Computed values

Within SOGGA, Pt8Li (I4/mmm) is found to have a DOS near EF (about ±0.2 eV) of 0.994 states/eV per atom.

Within PBEsol, Hf2TiCrN4 (Pmm2) (-0.8% biaxial strain in the (100) plane) is found to have an average volume per atom of 10 Å³ per atom.

Nb3Co2NiSi3 (P3m1) was studied in BEEF-vdW, where its ΔHf equals -0.2 eV/atom.

Within MS0, Y3In4Al2 (C2/m) (remark: doubtful) is found to have a DOS near EF (about ±0.2 eV) of 0.344 states/eV per atom.

Within CHGNet 0.3.0 (machine-learned potential), MgCd2F6 (P-31m) (on the lattice of MgZn2F6) is found to have a bulk modulus B of 139 GPa.

Within r2SCAN, Mg2NiGa3 (R-3m) is found to have an average volume per atom of 16 Å³ per atom.

Within HISS, Ag3Sn5 (Cm) is found to have a DOS near EF (about ±0.2 eV) of 0.329 states/eV per atom.

CaZnO2 (Pmmn) was studied in HSE06@PBE, where its calculated VBM–CBM gap equals 4.2 eV.

Within PBEsol, Ag2CuGa2 (I4mm) is found to have a ΔHf of 0.0 eV/atom.

Within HSE06, KHg4Bi3 (P4/mmm) (-3% biaxial strain in the (001) plane) (remark: doubtful) is found to have a DOS near EF (about ±0.2 eV) of 0.325 states/eV per atom.

Within HSE06, Hf4Zr2FeAs2 (Amm2) (-2% uniaxial strain along [010]) is found to have a DOS near EF (about ±0.2 eV) of 0.515 states/eV per atom, a strain energy of 4.658 meV per atom and a uniaxial stress σ (positive in tension) of -3.978 GPa.

Within PBEsol, Pd3Ni13 (P-6m2) (at 10 GPa) is found to have a lattice constant a of 4.966 angstrom, a length of lattice vector c of 8.095 angstrom, a ρ of 10.40 g/cm^3, an average nearest-neighbor distance of 2.433 angstrom, a shortest Pd nearest-neighbour distance of 2.483 angstrom and a maximum first-shell bond length around palladium of 2.529 angstrom.

Within PBEsol, C2N2S3 (Pnma) is found to have a calculated VBM–CBM gap of 2.3 eV.

Within r2SCAN, Cs3H2F (Immm) is found to have an optical transition energy (median) of 9.968 eV and a relative energy vs. the Cmcm polymorph of -0.96 meV per atom.

Ag2VCl5Br (I4mm) was studied in PET-OMat-S (machine-learned potential), where its lowest optical-branch frequency at the BZ center (negative for an imaginary mode) equals -84.17 cm^-1.

HfZrPt2AlBi (I-4) (+1% uniaxial strain along [001]) was studied in vdW-DF, where its calculated VBM–CBM gap equals 0.9 eV.